At the r2SCAN meta-GGA level, B diffusion in bulk fcc Ir (remark: this method missed its lab check) shows an interstitial B migration barrier of 2.40 eV.

According to r2SCAN meta-GGA, B diffusion along the coincidence interface of Rh(111) with TiN(001) (matched at 16:11 surface cells, rotated by 4.3°, TiN strained by 2.4% and -0.8%) (remark: this method missed its lab check; an idealized interface) has an energy barrier for interstitial boron migration parallel to [-101] of 2.01 eV and an energy barrier for interstitial boron migration parallel to [1-21] of 2.01 eV.